DFT results

Bi<sub>4</sub>BaO<sub>6</sub>Cl<sub>2</sub> (space group I4/mmm), neutral vacancy on the O sublattice (V<sub>O</sub>) (next to 4 Bi), 26 atoms per supercell, pure elements as reference / r2SCAN+D3(BJ) / formation energy: 4.04 eV
Al<sub>2</sub>CuTi<sub>3</sub> (space group P2/m), neutral vacancy on the Al sublattice (V<sub>Al</sub>) (site 1 of 3), 24 atoms per supercell, pure elements as reference / r²SCAN / formation energy: 3.04 eV
ordered In<sub>0.875</sub>Al<sub>0.125</sub>N (space group P3m1), neutral vacancy on the N sublattice (V<sub>N</sub>) (site 1 of 8), 48 atoms per supercell, pure elements as reference / r²SCAN / formation energy: 1.88 eV
Rh<sub>4</sub>MgGe<sub>6</sub> (space group I-42m), neutral interstitial N (N<sub>i</sub>), 33 atoms per supercell, pure elements as reference / r²SCAN / formation energy: 1.58 eV